At the PBE0-D3(BJ)//ωB97X-D3(BJ) level, the gas-phase dissociative ionization e⁻ + Ge(OH)(dmap) → Ge(dmap)⁺ + OH + 2 e⁻ (dmap: 1-dimethylamino-2-propoxo) (remark: not checked against measurements) shows a thermochemical threshold energy at 0 K of 9.49 eV. At the B2GP-PLYP-D3(BJ)//ωB97X-D3(BJ) level, the gas-phase dissociative electron attachment e⁻ + GaMe2Ph → GaMePh⁻ + CH3 (remark: not checked against measurements) shows a thermochemical threshold energy at 0 K of 2.01 eV. At the B2GP-PLYP-D3(BJ)//ωB97X-D3(BJ) level, the gas-phase ion-pair formation e⁻ + GaCl2(NMe3) → GaCl(NMe3)⁺ + Cl⁻ + e⁻ (remark: not checked against measurements) shows a thermochemical threshold energy at 0 K of 6.75 eV. According to r2SCAN-D4//ωB97X-D3(BJ), the gas-phase ion-pair formation e⁻ + YCl2(NCO) → YCl2⁺ + NCO⁻ + e⁻ (remark: not checked against measurements) has a thermochemical threshold energy at 0 K of 8.39 eV.